Calculated properties

Task: estimate the OFR2 result for Ta4C2SeS3 [Pm] (remark: doubtful: it includes the strain energy of another functional's geometry).
Answer: Ta2CS2–Ta2CSe2 mixing energy (R-3m endmembers as reference) 0.607 meV atom⁻¹

Q: What does MACE-MPA-0 (machine-learned potential) give for TaTeSe3 [Ama2, #40]?
A: The bulk modulus is 31 GPa.

Task: estimate the DFT-r2SCAN result for the (001) surface of ZrTa5Mo6 [Immm] (6.8 Å film).
Answer: electron work function 4.79 eV

Q: What does DFT-r2SCAN give for a film with its surfaces parallel to the (110) planes of Ta2WCu (ca. 9 Å thick, outermost copper exchanged for platinum)?
A: The electronic density of states near the Fermi level (within about 0.2 eV) is 0.757 states/eV per atom.

Task: estimate the PET-OMat-S (machine-learned potential) result for Zr2CoNi2PdGe3 [Amm2] (remark: doubtful: the cell and its end members may not have kept one structure).
Answer: Zr2CoPd3Ge3–Zr2CoNi3Ge3 mixing energy (Amm2 endmembers as reference) -5.953 meV atom⁻¹

Task: estimate the DFT-r2SCAN result for a neutral Y-on-Ca antisite in CaY2Al9 [R-3m] (48-atom cell).
Answer: mean outward relaxation of the nearest neighbours around the defect -0.017 angstrom and max. displacement of host atoms 0.041 angstrom

Task: estimate the HSE12 result for Ba2IrCu [R3m, #160].
Answer: electronic density of states near the Fermi level (within about 0.4 eV) 0.490 states/eV per atom

Task: estimate the DFT-HSE06 result for the (110) surface of VPd2Ag [P4/mmm] (7.8 Å film).
Answer: electron work function 4.47 eV